DFT results

HfCrN2 (P-6m2) was studied in DFT (PBEsol), where its cell volume per atom equals 10.0 Å^3/atom. Within hybrid DFT (HSE06), TiSiO4 (Cmmm) (under biaxial strain of -2% in the (001) plane) is found to have a computed Eg of 2.64 eV. Within DFT (PBE), HfZr3Si8 (C222) is found to have a density of 5.663 g cm⁻³, an avg. NN distance rNN of 2.657 Å, a length of lattice vector a of 5.099 Å, a unit-cell edge length b of 8.968 Å, a unit-cell parameter c of 8.680 Å and an average distance from the Zr site to its first coordination shell of 2.948 Å. Within rev-vdW-DF2, Pb3ZnSSe3 (R3m) is found to have a ΔEf of -0.46 eV per atom. Within DFT (PBEsol), SnSi5Ge6 (Cm) is found to have a computed lowest direct bandgap of 0.235 eV. Within PW91, HfMoN2 (P-3m1) is found to have a density of electronic states g(E) within roughly 0.2 eV on either side of the Fermi level of 0.289 states/eV per atom. CdBiO2Cl (P21/m) (-0.5% [001] uniaxial strain) was studied in PBE+D3(BJ), where its computed lowest direct bandgap equals 3.077 eV. Within DFT (PBE), HfZr2SiO8 (I-4) is found to have a me* of 2.97 m_e. Within DFT (PBEsol), Ba2ZrSnO6 (Fm-3m) (at 4 gigapascals) is found to have a cell volume per atom of 14.0 Å^3/atom. TaIr2NiSi4 (Pm) was studied in PET-OMat-S (machine-learned potential), where its arithmetic mean of the Voigt and Reuss shear moduli equals 25.50 GPa, its E_VRH equals 72.73 GPa, its polycrystalline Poisson's ratio ν (Hill average) equals 0.426, its longitudinal sound speed in the polycrystalline material equals 4.302 km s⁻¹, its shear sound speed (polycrystalline) equals 1.541 km s⁻¹ and its Debye characteristic temperature from elastic data equals 215.0 K. PbTa3C2Ge2 (Cmm2) was studied in MS2 (remark: doubtful: it includes the strain energy of another functional's geometry), where its ΔEf equals 0.58 eV per atom. Co2CS (Pmn21) was studied in PET-OMat-S (machine-learned potential), where its arithmetic mean of the Voigt and Reuss shear moduli equals 49.32 GPa and its E_VRH equals 134.4 GPa. Within DFT (PBE), MgZn6O7 (Imm2) is found to have a hole effective mass (harmonic mean over directions) of 0.517 m_e. Within PET-OMat-S (machine-learned potential), Sc7GaN8 (R-3m) is found to have a cell volume per atom of 11.3 Å^3/atom. Within PBE+D4, AuInTe2 (P-6m2) (at 0.5 GPa) is found to have a cell volume per atom of 33.7 Å^3/atom. In the lab, unstrained Cs2O (R-3m) shows a band gap of 2.0 eV. Within PBE0@PBE, Cs2O (R-3m) (shear strain of +3% between the [0001] and [1-100] directions) is found to have a computed Eg of 2.50 eV. Ge4SSeTe2 (Pm) was studied in DFT-LDA, where its cell volume per atom equals 24.2 Å^3/atom. SiGe (P21/m) (+2.4% biaxial strain in the (001) plane, other dimensions held) was studied in CHGNet 0.3.0 (machine-learned potential), where its softest optical mode frequency at q = 0 (negative if unstable) equals 47.92 cm⁻¹. Mo4S3Se4Te (Pm) (+1% uniaxial strain along [010]) was studied in PBE+D3(BJ), where its cell volume per atom equals 19.4 Å^3/atom. A two-dimensional (2D) nanosheet of MoS2 (uniaxial strain of +1% parallel to the shortest primitive vector) was studied in GFN1-xTB (tight binding) (remark: without LO-TO splitting), where its highest-frequency Γ mode without LO–TO splitting equals 408 cm⁻¹. Zr2FeCu3 (R-3m) (on the lattice of Zr2FePt3) was studied in WC, where its net magnetic moment μ equals 0.07 μB per atom. Within DFT (PBEsol), Mn2SO4 (P2/c) (keeping the Zn2SO4 lattice) is found to have a net magnetic moment μ of 1.43 μB per atom. Within MACE-MPA-0 (machine-learned potential), Ruddlesden-Popper Ba2RuO4 (+2% [100] uniaxial strain) is found to have a strain energy per atom of 1.743 meV/atom and a uniaxial stress (+ tensile, − compressive) of 1.742 GPa. spinel MgCo2O4 was studied in DFT (PBE), where its cell volume per atom equals 9.7 Å^3/atom.